DFT results

compound  symmetry  system  functional  remark  result
Fm-3m Au(100) on Pnma SrHfO3(010)  -  -  r2SCAN+rVV10 with HSE06 band edges  this method failed a lab check: a barrier's change between two metals on one substrate  electron barrier 2.85 eV; hole barrier 2.90 eV
cubic SiGe(110) grown on tetragonal CuGaSe₂(110)  -  -  r2SCAN+rVV10 with HSE06 band edges  -  valence offset (film less substrate) 0.712 eV; conduction offset (film less substrate) 0.356 eV
bcc Na(100)/orthorhombic BiInO₃(110) junction, coincidence cell 2  -  -  r2SCAN+rVV10  this method failed a lab check: work of separation  work of separation 1.32 J/m²
monoclinic HfSe₃(001) grown on orthorhombic Rb₂S₃(100)  -  -  r2SCAN+rVV10 with HSE06 band edges  -  valence offset (film less substrate) -0.491 eV; conduction offset (film less substrate) -2.06 eV
film of amorphous Si₀.₈Ba₀.₂O₁.₈ on GaN  -  -  r2SCAN with hybrid band edges  a learned potential made the glass  hole barrier 1.63 eV
1L-WTe₂/1L-W₀.₇₅Mo₀.₂₅Se₂  -  -  r2SCAN+rVV10 with HSE06 band edges  -  electron barrier from the lower sheet into the upper 0.00760 eV
scheelite-type SrZnF₄(001)/tetragonal ZrO₂(001) junction, coincidence cell 2  -  -  r2SCAN+rVV10  -  work of separation 1.43 J/m²; shortest distance across 1.91 Å; interface dipole -0.983 eV
cubic Gd₂O₃(110) grown on cubic CsPbBr₃(110)  -  -  r2SCAN+rVV10 with HSE06 band edges  4f levels left out  valence offset (film less substrate) -2.42 eV; conduction offset (film less substrate) 1.95 eV
BaO-ended BaTiO₃(001) with an Ag(001) overlayer  -  -  r2SCAN+rVV10  -  spacing 3.36 Å
α-NdB₃O₆(101̄) grown on cubic SrTiO₃(100)  -  -  r2SCAN+rVV10 with HSE06 band edges  4f levels left out  valence offset (film less substrate) -0.723 eV; conduction offset (film less substrate) 3.39 eV
orthorhombic Rh₂O₃(100)/tetragonal Ba₄As₂O(001) junction  -  -  r2SCAN+rVV10  -  work of separation 1.79 J/m²; shortest distance across 2.49 Å; interface dipole 2.00 eV
1L-PtTeS/1L-MoO₃  -  -  r2SCAN+rVV10  unreliable, as it has next to no gap  binding energy 9.54 meV/Å²; spacing 2.95 Å; interface dipole -0.322 eV
C15 PrMg₂(111)/cuprite Cu₂O(111) junction  -  -  r2SCAN+rVV10  this method failed a lab check: work of separation  work of separation 2.69 J/m²
SnTi₃  No. 63  partner: MgO(001), face: (0 0 1)  a learned potential, on a structure that it relaxed and DFT didn't  -  work of adhesion to MgO(001) by a learned potential, on a structure that it relaxed and DFT didn't 0.72 J/m²
P63/mmc C(0001) on P63/mmc Ti2AlN(0001)  -  -  r2SCAN+rVV10  -  work of separation 2.37 J/m²; shortest distance across 2.15 Å; contact potential -0.481 eV
tetragonal AgLaOS(001) with a bcc V(100) overlayer, coincidence cell 2  -  -  r2SCAN+rVV10 with HSE06 band edges  this method failed a lab check: a barrier's change between two metals on one substrate  electron barrier 0.839 eV; hole barrier 1.55 eV